First-principles data

1. reduced-density amorphous InGaZnO4 (ρ = 4.75 g cm⁻³), O atom (bonded to 2 In, 1 Ga and 1 Zn; 3.53 Å from the defect) at an O vacancy (charge 0; the missing O was bonded to 3 In and 1 Ga; nearest metals In at 1.6 Å, In at 2.2 Å, In at 2.5 Å, Ga at 2.6 Å and Zn at 3.4 Å): r2SCAN meta-GGA (remark: such values missed their lab check; a learned potential made the glass) ¹⁷O NMR quadrupolar coupling parameter C_Q -1.86 MHz, quadrupolar asymmetry 0.60
2. clean m-ZrO2(-111), C atom (in C2H3O2; bonded to 2 O and C) of reacted acetic acid (split into C2H3O2 (on Zr) and H (on O)), coverage = 0.75/nm2: PBEsol ΔSCF on r²SCAN+rVV10 geometries (remark: not checked against measurements; other products may be lower; less sure, as electrons probably drifted into a level that the hole pulls down) C 1s BE shift (reference: C attached to C and 2 O in AcOH vapor) -1.42 eV
3. amorphous SiO2 with 4.1 OH per nm², reaction O-H* + AlMe2(OiPr) → O-AlMe(OiPr)* + CH4 (AlMe2(OiPr) = isopropoxodimethylaluminium) at a full inhibitor layer of bis(dimethylamino)dimethylsilane (bound by SiMe2(NMe2)2 + H* → SiC4H12N* + C2H7N; 2.1 per nm²), less one molecule per cell,, 1.45 nm² cell: r²SCAN+rVV10 (remark: not checked against measurements; one patch of a glass that a learned potential made; the reference layer relaxed to a lower form; the slab has a lower form) transition-state energy relative to the separated reactants -0.46 eV, activation energy from the adsorbed state 1.16 eV, ΔE‡ shift of the TS level by the inhibitor (inhibited − uninhibited, best site on each) 0.76 eV, ΔE_rxn (separated reactants → adsorbed products) -1.91 eV, reaction energy including product desorption, relative to the separated reactants -1.78 eV
4. SiCl3OC(CH3)(CHC(CH3)(O)) adsorbed on Ru/Si-terminated CsCl-type RuSi(110): RPBE//rev-vdW-DF2 (remark: the same calculation in rev-vdW-DF2 missed its lab check; a lower, chelated state may have been missed) surface binding energy of the adsorbate, Eb (negative if bound) 0.77 eV, formation energy relative to CH4(g), H2O(g), SiH4(g), HCl(g) and H2(g) 4.81 eV
5. TiSi2 (Fddd, No. 70), freestanding 1.49-nm-thick (001)-oriented thin film, a < b < c, 7 atomic layers thick: r2SCAN meta-GGA (remark: not checked against measurements) energy per atom relative to the bulk crystal at 0 K 0.234 eV/atom, excess energy per unit nominal surface area at 0 K 2.00 J/m2
6. a free-standing (100) film of 6 cation layers cut from antipolar orthorhombic (Pbca) HfO2, indexed on a 10.0 × 5.2 × 5.0 Å cell, with 1 HF taken up on each face per 26 Å² cell: one-shot HSE06 on r²SCAN+rVV10 orbitals and geometries (remark: not checked against measurements; sensitive to the arrangement of H; the k-mesh can miss a band edge) depth of the bulk conduction band minimum below the mean vacuum level of the two faces 2.99 eV
7. reaction Al(Me-amd)(CH3)2* → Al(CH3)2* + Me-amd* on Ru(0001), Me-amd: N,N'-dimethylacetamidinate: harmonic transition-state theory on RPBE//rev-vdW-DF2 log₁₀(k_−1/s⁻¹), reverse step, per site with θ = 1 for each reacting adsorbate, T = 300 °C 7.3, log10 of the reactive sticking coefficient at 300 °C -9.6
8. ScRh3Si7 (R-3c, No. 167), geometry optimized at the r²SCAN level: HSE06 hybrid DFT ⟨vF⟩ 3.98 ×10⁵ m/s
9. fourth transition state in the aqueous cleavage of the B-O bond of B(OH)2-OSi(OH)3 (a cluster model of borosilicate glass) by HF with acetic acid, 3 further explicit waters, etchant at 1 mol/L, its parts already together, associative path; at this point: B-O breaks: ωB97M-V/SMD//B3LYP-D4 B-O Wiberg bond order (bond to the leaving group) 0.28, intrinsic atomic orbital (IAO) charge on the B center 1.00 e, IAO charge on the leaving O -0.84 e
10. silicon on Co sites in the B20 CoSi(001) / Ti-terminated TiN(111) coincidence interface, 1 antisite/1.15 nm², 6:15 surface-cell match, twist angle 0°, strain in TiN of 1.5% and -2.4%: RPBE (remark: the same calculation in r2SCAN missed its lab check; an idealized interface, with no sites tried inside the TiN; the interface was relaxed in a higher electronic state; the conductor would break within itself first) antisite-induced change in W_sep per atom, Rice–Wang thermodynamic model, antisite on the CoSi fracture surface (negative if embrittling) -0.48 eV
11. pyridine adsorbed on hydroxylated α-Al2O3(0001), with 15.3 bridging OH per nm², coverage 0.73 per nm², intact: RPA+rSE@PBEsol//r²SCAN+rVV10 (remark: not checked against measurements) adsorption energy, negative when adsorption is favourable -0.56 eV
12. SiH2N(CH3)2 adsorbed on Si-terminated PtSi(011) (axes b < a < c): rev-vdW-DF2 net adsorbate charge (Bader partitioning of the electron density) 0.11 e, work function change upon adsorption at one adsorbate per 1.58 nm² -0.71 eV, highest-frequency harmonic mode of the adsorbate 3036 1/cm
13. loss of NH3 from SiF4(NH3) to give SiF4 in the gas phase: B2GP-PLYP-D3(BJ)//ωB97X-D3(BJ) (remark: not checked against measurements) D_0 0.27 eV
14. amorphous SiO2 on amorphous InGaZnO4 (model 2), O atom (bonded to 2 Si at 1.62 to 1.64 Å with an angle of 136°; 2.9 Å from the defect's centre; 6.3 Å into the amorphous SiO2 from the interface) at an O vacancy with added NH (charge 0; 6.3 Å into the amorphous SiO2 from the interface) in a stack: HSE06 ΔSCF (remark: atoms' shifts narrowly missed their lab check; one small model of the interface) defect-induced shift in the O 1s binding energy of the same atom -0.21 eV
15. a-In–Ga–Zn–O with cation ratio In:Ga:Zn = 1:1:2, Zn atom (bonded to 4 O at 1.89 to 2.13 Å), no defects, quench #3: r2SCAN meta-GGA (remark: such values missed their lab check; a learned potential made the glass) ⁶⁷Zn C_Q 24.6 MHz, quadrupolar asymmetry 0.42
16. gas-phase dissociative ionization e⁻ + B(allyl)Cl2 → B(allyl)Cl⁺ + Cl + 2 e⁻: B2GP-PLYP-D3(BJ)//ωB97X-D3(BJ) (remark: not checked against measurements) 0 K thermochemical threshold energy 11.74 eV
17. Si3N4, primary N recoil, β-Si3N4 structure, on a threefold axis, bonded to 3 Si, 182-atom cell at 0 K, kicked along [-0.73 0.22 0.51 1], 40° from pointing at a bonded neighbour, on a line that passes 0.4 Å from the Si atom 4.3 Å ahead: r²SCAN molecular dynamics highest kinetic energy reached by any atom except the primary knock-on atom after a recoil of 11.9 eV 1.8 eV, highest kinetic energy reached by any atom except the primary knock-on atom after a recoil of 14.3 eV 2.0 eV, highest kinetic energy reached by any atom except the primary knock-on atom after a recoil of 15.7 eV 2.1 eV, highest kinetic energy reached by any atom except the primary knock-on atom after a recoil of 17.2 eV 2.3 eV, highest kinetic energy reached by any atom except the primary knock-on atom after a recoil of 20.6 eV 2.5 eV, highest kinetic energy reached by any atom except the primary knock-on atom after a recoil of 24.8 eV 3.5 eV
18. Si2=N• dangling bond near the Si4O5N2/Si(001) interface, 4.6 Å into the amorphous Si4O5N2 from interface 2, total charge 0, reaction: N-H + H′2 → N-H′ + HH′: r2SCAN meta-GGA (remark: one path at one site in one model; the reactants have a lower arrangement; only H's modes are counted; not checked against measurements) ZPE(TS) − ZPE(initial state), H isotope -0.072 eV, zero-point vibrational energy (ZPVE) correction to the forward barrier height, deuterium case -0.051 eV, zero-point energy correction to the reverse barrier for hydrogen -0.072 eV, zero-point vibrational energy correction to the reverse activation barrier, deuterium isotope -0.051 eV, reaction-energy shift from zero-point motion for ¹H -0.001 eV, zero-point energy correction to the reaction energy, with deuterium 0.000 eV
19. the reaction cyclo[C(CHC)CHCHCHCH]* → CHCHCHC(CH)CHC* on Rh(111) precovered with 4.0 CO per nm², 1.01 nm² cell: r²SCAN+rVV10//rev-vdW-DF2 (remark: the same calculation in rev-vdW-DF2 missed its lab check on clean surfaces' barriers; the slab's lower magnetic state isn't used) intrinsic activation energy of the surface step, from the adsorbed reactant 1.17 eV, reverse activation barrier from the adsorbed product 0.54 eV, TS energy shift, covered minus clean surface, gas-referenced -0.21 eV
20. 2-atom cobalt cluster on the (0001) surface of titanium, putative global minimum, unreacted with the surface: RPBE (remark: the same calculation in r2SCAN+rVV10 missed its lab check; the slab's magnetism may be an artefact; its magnetic state differs between methods) Eb = [n E_adatom/slab − E_cluster/slab − (n − 1) E_slab]/n 0.01 eV, detachment energy of one atom to an isolated adatom 0.02 eV, energy per metal atom referenced to the bulk phase of the metal 0.02 eV, Eb/n relative to isolated gas-phase atoms (positive = bound) 4.34 eV
21. Sn at the Cu(111)/TiN(111) coincidence interface with Ti-terminated TiN, minimum-energy site, areal solute density 1/0.66 nm⁻², commensurate 4:3 surface cells, θ = 30°, ε(TiN) = -2.4%, -2.4%: r2SCAN meta-GGA (remark: an idealized interface, with no sites tried inside the TiN) shortest Sn-Cu distance from the solute 2.51 angstrom, shortest Sn-Ti distance from the solute 2.84 angstrom, Bader charge of the Sn solute -0.22 e, Hirshfeld magnetic moment of the tin solute 0.00 μ_B, V_Vor(Sn solute) 13.5 Å^3
22. B-Ta2O5, W at the Ta position: r²SCAN with HSE06 band edges most positive stable charge state 1 e
23. the aqueous cleavage of the Si-O bond of SiF3-OSiH3 (a cluster model of SiO2) by water (helped by HF), 3 further explicit waters, etchant at 1 mol/L, associative path: PBE0-D3(BJ)/SMD//B3LYP-D4 (remark: this method missed its lab check) ΔG‡ of TS4 (Si–O bond scission) measured from the separated reactants at 25 °C 45.7 kJ mol⁻¹, ΔGPC relative to isolated reactants (T = 25 °C) 26.8 kJ mol⁻¹
24. interstitial As at the Σ7 (321)[-111] symmetric tilt grain boundary in diamond-cubic Si, most stable interstitial site, charge 0, one solute atom per 1.66 nm²: r2SCAN meta-GGA (remark: not checked against measurements) E_seg vs. interstitial solute in bulk Si (E_seg < 0: segregation favored) -3.53 eV
25. a-In–Ga–Zn–O with cation ratio In:Ga:Zn = 1:2:1, no defects, quench #4: HSE06 ΔSCF on r²SCAN geometries (remark: such values missed their lab check; a learned potential made the glass) mean O 1s − In 3d core-level binding energy difference minus that of crystalline In2O3 0.09 eV, average O 1s − Ga 2p core-level binding energy difference minus that of crystalline β-Ga2O3 -0.25 eV, mean O 1s − Zn 2p core-level binding energy difference minus that of crystalline ZnO -0.21 eV
26. RuO2/Al-terminated RuAl(100) with an O precoverage of 20.5 nm⁻², periodic surface cell of 1.07 square nanometres: rev-vdW-DF2 (remark: this method missed its lab check on clean surfaces; the surface itself rearranges; the layer rearranges into a higher form than its reference, and a lower one may exist; an adsorbed state may be short-lived; the layer has a lower arrangement that the search missed; may include a further rebuilding of the surface) surface binding energy of the adsorbate, Eb (negative if bound) -1.91 eV, weakening of adsorption relative to the clean surface (positive if weaker) 4.40 eV
27. EtSH adsorbed on bare bixbyite Y2O3(111), coverage 0.52 per nm², intact: r²SCAN+rVV10 (remark: at best metastable, as a reacted form is lower in r2SCAN+rVV10) Bader net charge on the adsorbed molecule or its fragments -0.01 e, vacuum-level change caused by the adsorbate -0.39 eV
28. a-In–Ga–Zn–O with cation ratio In:Ga:Zn = 1:4:1, Zn atom (neighbours O at 2.00, 2.01, 2.05, 2.07 and 2.30 Å; H at 1.75 Å; nearest metal Ga at 2.99 Å; 1.75 Å from the defect) at interstitial H (charge 0; as H on metal; nearest metals Zn at 1.7 Å, Ga at 2.1 Å, Ga at 2.6 Å, Ga at 2.7 Å and Ga at 3.1 Å): HSE06 on r²SCAN geometries (remark: a learned potential made the glass; this form is never the stable one in HSE06) s-orbital spin population in the atom's PAW sphere 0.001 electrons, α minus β p-electron population in the atom's PAW sphere 0.015 electrons, atomic d spin population ρd within the PAW radius 0.060 electrons
29. dissociation of adsorbed HCOOH into adsorbed HCOO and H on Mo(111): RPBE//rev-vdW-DF2 intrinsic activation energy of the surface step, from the adsorbed reactant 0.61 eV, ETS − E(gas-phase reactant) -0.29 eV
30. Ge (Fd-3m, No. 227), one-dimensional strain normal to (100), laterally clamped: r2SCAN meta-GGA minimum phonon frequency over q-points commensurate with a small supercell at a tensile strain of 27% (excluding acoustic modes at Γ, imaginary given as negative) 1.82 THz
31. a-In–Ga–Zn–O with cation ratio In:Ga:Zn = 3:2:1, In atom (neighbours O at 2.12, 2.12, 2.14, 2.14 and 2.16 Å; nearest metal Zn at 3.07 Å; 2.2 Å from the defect) at an O vacancy (charge +2; the missing O was bonded to 2 In and 1 Ga; nearest metals In at 2.2 Å, Ga at 2.3 Å, In at 2.6 Å, In at 3.0 Å and Ga at 3.4 Å): r2SCAN meta-GGA (remark: such values missed their lab check, which had only other elements; a learned potential made the glass) indium-115 quadrupolar coupling C_Q 261 MHz, quadrupolar asymmetry 0.56
32. gas-phase dissociation YCl2(OiPr)⁻ → YCl2 + OiPr⁻: ωB97M-V//ωB97X-D3(BJ) (remark: not checked against measurements) ΔE of dissociation at 0 K 4.42 eV